Calculated properties

crystal  space group  functional  result
simple cubic tin  -  PBEsol  C44 4.11 GPa
Ba<sub>2</sub>O<sub>6</sub>PbSn  P4/mmm  PW91  C44 63.24 GPa; Poisson's ratio (Voigt–Reuss–Hill average) 0.232; longitudinal acoustic velocity (polycrystalline average) 5.372 km s⁻¹; transverse acoustic velocity v<sub>T</sub> in polycrystalline form 3.174 km s⁻¹; Θ<sub>D</sub> (elastic) 416.6 K
B<sub>2</sub>S<sub>2</sub>Te  I4<sub>1</sub>md  PET-OMat-S (machine-learned potential)  C44 50.73 GPa; Poisson's ratio (Voigt–Reuss–Hill average) 0.200; longitudinal acoustic velocity (polycrystalline average) 5.970 km s⁻¹; transverse acoustic velocity v<sub>T</sub> in polycrystalline form 3.657 km s⁻¹; Θ<sub>D</sub> (elastic) 466.9 K
ordered BiIn<sub>0.5</sub>Ga<sub>0.5</sub>O<sub>3</sub>  P-6m2  SevenNet-0 (machine-learned potential)  C44 61.80 GPa
HfVCSi  R3m  MACE-MPA-0 (machine-learned potential)  C44 52.42 GPa; Poisson's ratio (Voigt–Reuss–Hill average) 0.309; longitudinal acoustic velocity (polycrystalline average) 5.104 km s⁻¹; transverse acoustic velocity v<sub>T</sub> in polycrystalline form 2.681 km s⁻¹; Θ<sub>D</sub> (elastic) 372.9 K
rock-salt ScBi  Fm-3m  revPBE  C44 19.72 GPa; Poisson's ratio (Voigt–Reuss–Hill average) 0.276; longitudinal acoustic velocity (polycrystalline average) 3.546 km s⁻¹; transverse acoustic velocity v<sub>T</sub> in polycrystalline form 1.971 km s⁻¹; Θ<sub>D</sub> (elastic) 215.3 K
Au<sub>2</sub>CuIn  P3m1  SevenNet-l3i5 (machine-learned potential)  C44 19.81 GPa; Poisson's ratio (Voigt–Reuss–Hill average) 0.445; longitudinal acoustic velocity (polycrystalline average) 2.821 km s⁻¹; transverse acoustic velocity v<sub>T</sub> in polycrystalline form 0.885 km s⁻¹; Θ<sub>D</sub> (elastic) 114.4 K
B<sub>3</sub>GaN<sub>2</sub>P<sub>2</sub>  P3m1  PET-OMat-S (machine-learned potential)  C44 121.1 GPa
AlAs<sub>2</sub>Ga<sub>2</sub>Sb  I-4m2  PBE  C44 44.01 GPa; Poisson's ratio (Voigt–Reuss–Hill average) 0.240; Vickers hardness (empirical model) 5.362 GPa; longitudinal acoustic velocity (polycrystalline average) 4.688 km s⁻¹; transverse acoustic velocity v<sub>T</sub> in polycrystalline form 2.742 km s⁻¹; Θ<sub>D</sub> (elastic) 306.9 K
Hg2PBr  R3m  PET-MAD-S 1.6 (machine-learned potential)  C44 6.53 GPa; Poisson's ratio (Voigt–Reuss–Hill average) 0.344; longitudinal acoustic velocity (polycrystalline average) 2.587 km s⁻¹; transverse acoustic velocity v<sub>T</sub> in polycrystalline form 1.260 km s⁻¹; Θ<sub>D</sub> (elastic) 136.0 K
Zn3S2Te  P3m1  PET-OMAD-S (machine-learned potential)  C44 22.82 GPa
ordered Mg<sub>0.4</sub>Zn<sub>0.6</sub>O  R3m  SevenNet-0 (machine-learned potential)  C44 34.97 GPa; Poisson's ratio (Voigt–Reuss–Hill average) 0.350; longitudinal acoustic velocity (polycrystalline average) 6.361 km s⁻¹; transverse acoustic velocity v<sub>T</sub> in polycrystalline form 3.052 km s⁻¹; Θ<sub>D</sub> (elastic) 441.8 K